formula	symmetry	system	functional	remark	result
2-atom In nanocluster on the CH₃-capped Si(111) surface, one CH₃ per top Si atom	-	most stable configuration found, no reaction with the surface	HSE06+D3(BJ)//r2SCAN+rVV10	the same calculation in r2SCAN+rVV10 missed its lab check	binding energy per atom against isolated adatoms (positive if bound) 0.61 eV; energy to detach one atom as an isolated adatom 1.23 eV; binding energy per atom against free atoms (positive if bound) 1.00 eV
beta-Si₃N₄ (101̄0) (clean surface)	-	Si atom (bonded to 3 C and N) of intact adsorbed SiMe3(NMe2), adsorbate coverage of 0.76 per nm²	r2SCAN+rVV10	a bond of the surface opens	shortest bond length Si-C 1.84 Å; longest bond length Si-C 1.87 Å; bond length Si-N 1.90 Å; height above the adsorbate-free surface's top heavy atom 3.3 Å
Pd₃Ta₄Te₁₆	C2/m	structure optimized with r2SCAN, axes chosen so that a > c > b	HSE06 hybrid DFT	without dispersion, so weakly bound layers or chains may lie too far apart	mean Fermi velocity 4.37 ×10⁵ m/s
aluminum nitride	-	Y–Sc complex (YAl–ScAl), charge-state-specific ground-state geometry	HSE06 hybrid DFT	the pair may not be bound; not checked against measurements	lowest principal value of the elastic dipole (positive if it expands the crystal) (charge +1, Fermi level at the valence band top) 22.9 eV; middle principal value of the elastic dipole (positive if it expands the crystal) (charge +1, Fermi level at the valence band top) 25.2 eV; highest principal value of the elastic dipole (positive if it expands the crystal) (charge +1, Fermi level at the valence band top) 27.4 eV